DFT results

intermetallic Mg2CuAl in No. 194 was studied in HSEsol, where its theoretical band gap equals 0.00 eV.
intermetallic IrRhZnSn in No. 216 was studied in r2SCAN+SOC, where its theoretical band gap equals 0.00 eV.
Within r²SCAN, the (100) face of palladium indium antimonide (Pd7InSb2) in No. 139 (4.0 Å slab) is found to have a theoretical band gap of 0.00 eV.
Within HSEsol, the (110) surface of IrRhCoAl3 in P4mm (4.2 Å film) is found to have a theoretical band gap of 0.00 eV.
A sheet of V2S in P4/nmm (3 layers) was studied in HSE06+D3(BJ), where its theoretical band gap equals 0.00 eV.
Within HSE12, the (101) face of intermetallic Co2Pt3Cu in No. 123 (5.2 Å slab) is found to have a theoretical band gap of 0.00 eV.
Within HISS, In3Ga3SeTe5 in No. 8 is found to have a theoretical band gap of 1.73 eV.
intermetallic YPt2Pd3 in No. 166 was studied in HSE, where its theoretical band gap equals 0.00 eV.
Within HSE, the (101) face of intermetallic YAuBi2 in No. 129 (8.3 Å slab) is found to have a theoretical band gap of 0.00 eV.
Within HSE, the (100) face of zirconium tantalum carbide (Zr3Ta2C5) in No. 12 (18.7 Å slab) is found to have a theoretical band gap of 0.00 eV.
Within HSE, the (100) face of calcium peroxide (CaO2) in No. 33 (10.5 Å slab) is found to have a theoretical band gap of 3.88 eV.
The (10-10) face of yttrium nickel germanide (YNi2Ge) in No. 194 (7.0 Å slab) was studied in HSEsol, where its theoretical band gap equals 0.00 eV.
Within GGA-PBEsol, the (110) face of intermetallic NbMo2 in No. 139 (13.4 Å slab) is found to have a theoretical band gap of 0.00 eV.
Within HSE, cobalt gold nitride (Co3AuN) in No. 221 is found to have a theoretical band gap of 0.00 eV.
Within TASK, the (110) face of BeSiSb2 in No. 122 (8.2 Å slab) is found to have a theoretical band gap of 0.33 eV.
Within GGA-PBEsol, the (010) face of palladium platinum germanide (Pd2PtGe2) in No. 36 (6.8 Å slab) is found to have a theoretical band gap of 0.00 eV.
Within r²SCAN, rhombohedral CaC6 is found to have a theoretical band gap of 0.00 eV. In the lab, CaC6 (R-3m) shows a band gap of 0 eV (a metal, no gap).
The (11-20) face of intermetallic SrAu2Ga2Sn in No. 164 (9.0 Å slab) was studied in HSE12s, where its theoretical band gap equals 0.00 eV.
The (100) face of intermetallic Sn2HgBi2 in No. 2 (17.6 Å slab) was studied in r²SCAN, where its theoretical band gap equals 0.00 eV.
The (10-11) face of niobium(III) oxide (Nb2O3) in No. 148 (12.5 Å slab) was studied in N12-SX, where its theoretical band gap equals 1.13 eV.
Within rMGGAC, an ultrathin sheet of Mo2S2SeTe in No. 8 (1-layer-thick film) is found to have a theoretical band gap of 1.57 eV.
intermetallic RhPtAg in No. 10 was studied in r2SCAN+rVV10, where its theoretical band gap equals 0.00 eV.
Within mTASK, the (11-20) surface of BaHfP2 in R-3m (5.8 Å film) is found to have a theoretical band gap of 0.15 eV.
The (10-10) face of intermetallic YNi4GaAl2 in No. 166 (4.6 Å slab) was studied in r2SCAN+rVV10, where its theoretical band gap equals 0.00 eV.